First-principles data

At the HSE06 level, a Zn substitutional on Si (ZnSi) in sinoite (N$_{2}$OSi$_{2}$) (charge +1, spin 3/2, about C1 symmetry, nucleus: N with 2 Si at 1.74 to 1.75 Å and 1 Zn at 1.97 Å, with the most spin, mean of 2 alike) (remark: not fully relaxed) shows a nitrogen-14 hyperfine interaction tensor eigenvalue closest to zero of -1.45 MHz, a ¹⁴N principal hyperfine coupling constant (middle by magnitude) of -2.78 MHz, a principal ¹⁴N hyperfine coupling constant of largest magnitude of 35.4 MHz and a part of the ¹⁴N hyperfine constant a$_{iso}$ due to core-electron spin polarization of -12.9 MHz. At the HSE06 level, Si on N's site in beta-Si3N4 (P63/m) (charge +2, spin 1/2, on the N site with 3 Si at a mean 1.73 Å, about C1 symmetry, nucleus: N with 3 Si at 1.71 to 1.74 Å, 2.97 Å from the atom with the most spin) shows a nitrogen-14 hyperfine interaction tensor eigenvalue closest to zero of 8.38 MHz, a ¹⁴N principal hyperfine coupling constant (middle by magnitude) of 8.53 MHz, a principal ¹⁴N hyperfine coupling constant of largest magnitude of 19.7 MHz and a part of the ¹⁴N hyperfine constant a$_{iso}$ due to core-electron spin polarization of -3.58 MHz. At the HSE06 level, a Fe substitutional on Ga adjacent to a Ga monovacancy (FeGa–VGa) in GaN (charge -3, spin 5/2, about C1 symmetry, nucleus: N with 3 Ga at 1.91 to 1.94 Å and 1 Fe at 2.03 Å, 2.03 Å from the atom with the most spin) shows a nitrogen-14 hyperfine interaction tensor eigenvalue closest to zero of 5.04 MHz, a ¹⁴N principal hyperfine coupling constant (middle by magnitude) of 5.31 MHz, a principal ¹⁴N hyperfine coupling constant of largest magnitude of 8.25 MHz and a part of the ¹⁴N hyperfine constant a$_{iso}$ due to core-electron spin polarization of -1.11 MHz. According to HSE06, a native Al interstitial (Al$_{\mathrm{i}}$) in AlN (charge 0, spin 1/2, about Cs symmetry, nucleus: N with 4 Al at 1.87 to 1.89 Å, 1.89 Å from the atom with the most spin) has a nitrogen-14 hyperfine interaction tensor eigenvalue closest to zero of 23.1 MHz, a ¹⁴N principal hyperfine coupling constant (middle by magnitude) of 23.4 MHz, a principal ¹⁴N hyperfine coupling constant of largest magnitude of 29.0 MHz and a part of the ¹⁴N hyperfine constant a$_{iso}$ due to core-electron spin polarization of -1.40 MHz.